Calculated properties

LaYO2 (R-3m)
functional: DFT (PBEsol)
calculated E_LUMO − E_HOMO: 0.000 eV

ordered Ir3In0.5Al0.5 (P4/mmm), Pd_Ir (next to 4 In and 8 Ir), 1 of 24 replaced
functional: DFT (PBEsol)
near-Fermi-level density of states (DOS, window half-width ≈ 0.4 eV): 0.954 states/eV per atom

YbAl2Ge2, (0001) slab, around 14 angstroms thick, outermost aluminum swapped out for indium
functional: r2SCAN meta-GGA
work function Φ: 3.57 eV

TaRu2 (I4_1/amd), (001) slab, film 6.0 angstroms in thickness
functional: BEEF-vdW
work function Φ: 5.06 eV

Nb5Si3 (Fmmm), Ta_Nb (11-fold site), 1 of 20 replaced
functional: HSE06 hybrid DFT
remark: doubtful: it includes the strain energy of another functional's geometry
ΔE_sub: 0.12 eV

ScHfIr2 (P4/mmm), Ti_Sc, 1 of 8 replaced
functional: r²SCAN+SOC
ΔE_sub: 0.80 eV

ordered Ga0.5Al0.5N, (010) slab, around 8 angstroms thick, outermost gallium swapped out for indium
functional: r2SCAN meta-GGA
valence band maximum below the vacuum level: 3.82 eV

Mn2RuZnN (P4/mmm), neutral V_N, simulation box of 40 atoms
functional: HSE06 hybrid DFT
near-Fermi-level density of states (DOS, window half-width ≈ 0.4 eV): 0.290 states/eV per atom
net spin magnetic moment per cell: 0.001 μB
maximum local spin moment: 3.729 μB